Calculated properties

Formula & Symmetry & System & Functional & Remark & Result & lab value \\
\hline
TlSbSeTe & #160 & - & hybrid DFT (HSE06) & - & mass density 7.029 g cm⁻³; mean nearest-neighbour (NN) spacing 3.017 Å; lattice parameter a 4.299 Å; lattice constant c 23.59 Å; average distance from the Tl site to its 6 nearest neighbors 3.378 Å & - \\
TaCo2Cu & Fm-3m & - & DFT (PBEsol) & - & mass density 12.52 g cm⁻³; mean nearest-neighbour (NN) spacing 2.499 Å; lattice parameter a 5.772 Å; average distance from the Ta site to its 12 nearest neighbors 2.628 Å & - \\
potassium hexafluorozirconate (K$_2$ZrF$_6$) & #189 & - & DFT (PBEsol) & - & mass density 3.808 g cm⁻³; mean nearest-neighbour (NN) spacing 2.239 Å; lattice parameter a 6.417 Å; lattice constant c 3.466 Å; average distance from the Zr site to its 9 nearest neighbors 2.178 Å & K2ZrF6 (C2/c): density = 3.48 g/cm³ (298 K) \\
HfO$_3$ & #63 & - & r²SCAN+D3(BJ) & - & mass density 8.154 g cm⁻³; mean nearest-neighbour (NN) spacing 1.823 Å; lattice parameter a 3.995 Å; lattice constant b 14.40 Å; lattice constant c 3.208 Å; average distance from the O site to the atoms in its nearest-neighbour shell 1.949 Å & - \\
tetragonal Rb2IrCl2Br4 & I4/mmm, #139 & - & DFT (r2SCAN) & - & mass density 4.586 g cm⁻³; mean nearest-neighbour (NN) spacing 2.694 Å; lattice parameter a 7.282 Å; lattice constant c 10.29 Å; average distance from the Rb site to its 12 nearest neighbors 3.643 Å & - \\
antimony trisulfide (Sb$_2$S$_3$) & #167 & - & DFT (r2SCAN) & - & mass density 4.015 g cm⁻³; mean nearest-neighbour (NN) spacing 2.561 Å; lattice parameter a 7.557 Å; lattice constant c 17.04 Å; average distance from the S site to its 4 nearest neighbors 2.820 Å & Sb2S3 (Pnma): density = 4.6 g/cm³ (293 K) \\
NbHf2Te3SSe2 & Cm & - & r²SCAN+D3(BJ) & - & mass density 7.135 g cm⁻³; mean nearest-neighbour (NN) spacing 2.662 Å; lattice parameter a 14.39 Å; lattice constant b 3.734 Å; conventional unit-cell parameter β 110.1 °; average distance from the Hf site to its 6 nearest neighbors 2.767 Å & - \\
GaAl6Sb4As3 & R3m & - & DFT (r2SCAN) & - & mass density 4.220 g cm⁻³; mean nearest-neighbour (NN) spacing 2.542 Å; lattice parameter a 4.215 Å; lattice constant c 72.37 Å; average distance from the Sb site to its 4 nearest neighbors 2.630 Å & - \\
Ge$_2$H$_8$NO$_2$P & #14 & - & HSE06+D3 & - & mass density 2.211 g cm⁻³; mean nearest-neighbour (NN) spacing 1.381 Å; lattice parameter a 6.421 Å; lattice constant b 6.836 Å; lattice constant c 15.81 Å; conventional unit-cell parameter β 94.50 ° & - \\
InGeSb & #160 & - & DFT (r2SCAN) & - & mass density 6.483 g cm⁻³; mean nearest-neighbour (NN) spacing 2.845 Å; lattice parameter a 4.050 Å; lattice constant c 33.45 Å; average distance from the Ge site to its 6 nearest neighbors 2.887 Å & - \\
Sc$_2$BiSe & #160 & - & DFT (r2SCAN) & - & mass density 6.588 g cm⁻³; mean nearest-neighbour (NN) spacing 2.819 Å; lattice parameter a 3.967 Å; lattice constant c 20.96 Å; average distance from the Bi site to its 6 nearest neighbors 2.992 Å & - \\
copper hydride (CuH) & #186 & - & DFT (PBEsol) & - & mass density 6.878 g cm⁻³; mean nearest-neighbour (NN) spacing 1.717 Å; lattice parameter a 2.828 Å; lattice constant c 4.500 Å; average distance from the Cu site to its 4 nearest neighbors 1.718 Å & density = 6.38 g/cm³ (wurtzite (B4)), a = 2.89, c = 4.61 Å (wurtzite, X-ray and neutron diffraction) \\
Rh$_2$Al$_3$ & #70 & - & DFT (r2SCAN) & - & mass density 6.842 g cm⁻³; mean nearest-neighbour (NN) spacing 2.505 Å; lattice parameter a 4.835 Å; lattice constant b 8.720 Å; lattice constant c 13.21 Å; min. NN distance for Rh 2.496 Å & - \\
KScBi$_2$O$_6$ & #146 & R3 order with 38% unlike pairs & hybrid DFT (HSE06) & - & mass density 6.809 g cm⁻³; mean nearest-neighbour (NN) spacing 2.162 Å; lattice parameter a 5.751 Å; lattice constant c 30.55 Å & - \\
KAcCl$_4$ & #227 & - & hybrid DFT (HSE06) & - & mass density 3.564 g cm⁻³; mean nearest-neighbour (NN) spacing 3.025 Å; lattice parameter a 14.49 Å & - \\
VNi7 & P-6m2 & - & DFT (PBEsol) & - & mass density 9.085 g cm⁻³; mean nearest-neighbour (NN) spacing 2.452 Å; lattice parameter a 4.939 Å; lattice constant c 3.996 Å; average distance from the V site to its 12 nearest neighbors 2.465 Å & - \\
URhIn & P-62m & - & DFT (PBEsol) & - & mass density 12.59 g cm⁻³; mean nearest-neighbour (NN) spacing 2.797 Å; lattice parameter a 7.117 Å; lattice constant c 4.112 Å; average distance from the In site to its 4 nearest neighbors 2.719 Å & - \\
Ag$_5$Cu$_2$Au & #1 & - & DFT (r2SCAN) & - & mass density 11.20 g cm⁻³; mean nearest-neighbour (NN) spacing 2.694 Å; lattice parameter a 5.810 Å; lattice constant b 5.829 Å; lattice constant c 8.095 Å & - \\
MnGe4Te5 & I4 & - & DFT (PBEsol) & not the ground state & mass density 6.486 g cm⁻³; mean nearest-neighbour (NN) spacing 2.844 Å; lattice parameter a 9.260 Å; lattice constant c 5.872 Å; average distance from the Te site to its 6 nearest neighbors 2.933 Å & - \\
InGaTe$_2$ & #140 & - & DFT (PBEsol) & - & mass density 6.405 g cm⁻³; mean nearest-neighbour (NN) spacing 2.826 Å; lattice parameter a 8.264 Å; lattice constant c 6.677 Å; min. NN distance for Ga 2.655 Å & - \\
U$_2$Zr & #191 & - & DFT (r2SCAN) & - & mass density 15.30 g cm⁻³; mean nearest-neighbour (NN) spacing 2.872 Å; lattice parameter a 4.929 Å; lattice constant c 2.925 Å; average distance from the Zr site to its 14 nearest neighbors 3.161 Å & - \\
Al3RhCo4Ir4 & P2/m & - & DFT (r2SCAN) & - & mass density 12.48 g cm⁻³; mean nearest-neighbour (NN) spacing 2.520 Å; lattice parameter a 5.152 Å; lattice constant b 4.032 Å; lattice constant c 7.807 Å; conventional unit-cell parameter β 102.9 ° & - \\
alpha-cristobalite silica & - & - & DFT (PBEsol) & - & mass density 2.224 g cm⁻³; mean nearest-neighbour (NN) spacing 1.620 Å; lattice parameter a 5.049 Å; lattice constant c 7.041 Å; min. NN distance for Si 1.620 Å & density = 2.26 g/cm³ (cristobalite, X-ray density, phase in fly ash sintered at 1200 C, X-ray diffraction), a = 4.973, c = 6.924 Å (α-cristobalite) \\
ZrTiTa2Hf4Ge4 & Pmm2 & - & DFT (r2SCAN) & - & mass density 11.32 g cm⁻³; mean nearest-neighbour (NN) spacing 2.687 Å; lattice parameter a 3.864 Å; lattice constant b 7.665 Å; lattice constant c 7.458 Å; average distance from the Hf site to its 8 nearest neighbors 2.776 Å & - \\